First-principles data

diamond (C), at 4 GPa | GW (G₀W₀@PBE) | calculated E_g (direct): 7.393 eV; vs lab value: C (diamond, Fd-3m) at ambient pressure: smallest direct gap 7.3 eV
Cu2ZnSnO4 (space group P4mm), at 3 GPa | PBE+D3(BJ) | volume per atom: 13 Å³/atom
Ir1 Mn3 (space group P6_3/mmc) | r2SCAN | electronic density of states near the Fermi level (within about 0.2 eV): 1.054 states/eV per atom
Cr5 N6 Ta1 (space group P-6m2), at 12 GPa | PBE | unit-cell edge length a: 2.712 angstrom | c: 15.72 angstrom | mass density: 8.708 g cm⁻³ | average distance from each atom to its closest neighbor: 2.027 angstrom | minimum first-shell coordination distance d_min of Cr: 2.011 angstrom | distance from Cr to its farthest first-shell neighbor: 2.023 angstrom